Simulation summary

With GGA-PBEsol, we obtain for Hf$_{0.5}$Zr$_{0.5}$O$_2$ (monoclinic, P21/c) (clamped to the polar phase's (011) plane at +1% biaxial strain, in its own lowest orientation, one quasi-random Hf16Zr16O64 cell) (remark: not checked against measurements) a smallest pseudocubic lattice constant of 4.989 Å, an intermediate pseudocubic lattice constant of 5.236 Å and a largest pseudocubic lattice parameter of 5.295 Å.
Calculations on an O atom (bonded to 1 In, 1 Ga and 1 Zn at 1.88 to 2.06 Å) in InGaZnO$_4$ in a low-density amorphous state at 5.24 g/cm³ (defect-free, quenched sample 3) with r2SCAN with semicore states (remark: such values missed their lab check; a learned potential made the glass) yield a ¹⁷O NMR quadrupolar coupling parameter C_Q of -4.52 MHz.
With GGA-PBEsol, we obtain for w-AlN:(Zn,O) with Zn substituting 4.17% of cations and O substituting 4.17% of anions (stress-free, one quasi-random Al46Zn2N46O2 cell) (remark: the same calculation in r2SCAN+rVV10 missed its lab check) a squared thickness-mode coupling factor k_t² of 7.4 %.
Calculations on HfCl4 adsorbed on a full inhibitor layer of methanesulfonic acid (bound by MeSO3H + NH2* → CH3SO3* + NH3; 3.4 per nm²) on a-Si$_3$N$_4$ slab terminated by NH$_2$ (4.3 nm⁻²) and NH (4.3 nm⁻²) (1.16 nm² cell) with transition-state theory on rev-vdW-DF2//r2SCAN+rVV10 (remark: not checked against measurements; one patch of a glass that a learned potential made; the slab has a lower form; with estimated vibrations) yield an Arrhenius E$_a$ for molecular desorption at 250 °C of 1.13 eV, a base-10 logarithm of the rate constant for desorption of the intact molecule in s⁻¹ at 150 °C of 4.3, a base-10 logarithm of the rate constant for desorption of the intact molecule in s⁻¹ at 250 °C of 6.9 and a base-10 logarithm of the rate constant for desorption of the intact molecule in s⁻¹ at 350 °C of 8.6.
Calculations on a single gas-phase pair of neutral Zn and Sr atoms (lowest electronic state found, relative to the separate atoms) with scalar-relativistic Hartree-Fock (remark: not checked against measurements) yield an interaction energy ΔE$_{int}$ at 2 Å of 5.780 eV, an interaction energy ΔE$_{int}$ at 2.2 Å of 3.625 eV, an interaction energy ΔE$_{int}$ at 2.4 Å of 2.317 eV, an interaction energy ΔE$_{int}$ at 2.6 Å of 1.549 eV, an interaction energy ΔE$_{int}$ at 2.8 Å of 1.135 eV and an interaction energy ΔE$_{int}$ at 3 Å of 0.752 eV.
With RPBE ΔSCF on r2SCAN+rVV10 geometries, we obtain for a surface Cu atom (bonded to 9 Cu, and to Si of the adsorbate; level with the adsorbate-free surface's top heavy atom; one of 2 alike) beside reacted SiMe2Cl2 (split into C2H6ClSi (on Cu) and Cl (on Cu)) on bare Cu(111) (coverage 1.14 per nm²) (remark: its lab check passed, but had no case like this; other products may be lower) an E$_B$(Cu 2p3/2) (E$_F$ = 0, calibrated to one experimental line) of 932.85 eV and a copper 2p3/2 core-electron binding energy shift (ΔCEBE) from the same level in the substrate of 0.04 eV.
With scalar-relativistic CCSD(T), we obtain for a single gas-phase pair of neutral V and Re atoms (lowest electronic state found, relative to the separate atoms) (remark: not checked against measurements) an interaction energy ΔE$_{int}$ at 0.9 Å of 211.5 eV.
With r²SCAN, we obtain for a Zn atom (bonded to 4 O; 3.80 Å from the defect) at an O vacancy holding two H (charge +2; as one H on metal and a hydroxyl; the missing O was bonded to 1 In, 1 Ga and 2 Zn; nearest metals Ga at 1.9 Å, Zn at 2.0 Å, Zn at 2.2 Å, In at 3.1 Å and Ga at 3.5 Å) in a-In–Ga–Zn–O with cation ratio In:Ga:Zn = 1:3:6 (remark: not checked against measurements; a learned potential made the glass; without the cell's charged background, about 0.2 eV higher per unit of positive charge; with the core hole its sign may differ) an initial-state Zn 1s core-level shift (CLS) from the mean Zn binding energy in the defect-free film of 0.18 eV and a Zn 1s BE shift (initial state only, same atom, defective minus pristine) of 0.04 eV.
With optB88-vdW//rev-vdW-DF2, we obtain for CHOH* dissociation into CH* and OH* on W(110) (remark: the same calculation in rev-vdW-DF2 missed its lab check) an E$_a$ from the adsorbed reactant of 0.00 eV.
With harmonic transition-state theory on RPBE//rev-vdW-DF2, we obtain for N$_2$H$_4$* → 2 NH$_2$* on CH$_2$CHCH$_2$-precovered Mo(110) (2.7 CH$_2$CHCH$_2$/nm²) (1.12 nm² cell) (remark: any barrier to entering the layer is left out) a log10 of the reactive sticking coefficient at 300 °C, neglecting site blocking by the layer of -3.6.
Calculations on Si on Ti's site in TiSi2 (space group Fddd) (with a the shortest axis and c the longest) with r2SCAN + dilute-defect thermodynamics (remark: not checked against measurements) yield an E$_f$^eff (300 °C, stoichiometric) of 3.21 eV, an E$_f$^eff (300 °C, 0.2 at.% excess Si) of 0.00 eV and an E$_f$^eff (300 °C, 0.2 at.% excess Ti) of 5.56 eV.
Calculations on an N atom (bonded to 2 C and Si, and to Si of the surface) of intact adsorbed SiMe3(NMe2) on dehydrated a-SiO$_2$ (strained, exposed Si sites, 1.4 free OH nm⁻²) (coverage 0.69 per nm²) with r2SCAN+rVV10 (remark: one small patch, and a learned potential made the glass; the surface is metastable, as it has a lower form) yield a d(N–C) of 1.50 Å, a d(N–Si) of 1.87 Å, a r(N_ads–Si_surf) of 1.94 Å and a z coordinate relative to the highest non-hydrogen atom of the slab without adsorbate of 0.2 Å.